First-principles data

Within CCSD(T)//ωB97X-D3(BJ), the reaction CrO₂Cl(NH₂)(g) + e⁻ → CrOCl(NH₂)⁺(g) + O(g) + 2e⁻ (remark: not checked against measurements; some of this molecule's thresholds have a large triples correction) is found to have a 0 K thermochemical threshold energy of 14.15 eV. Within CCSD(T)//ωB97X-D3(BJ), the reaction ScFCl₂(g) + e⁻ → ScCl₂⁺(g) + F(g) + 2e⁻ (remark: not checked against measurements) is found to have a 0 K thermochemical threshold energy of 14.00 eV.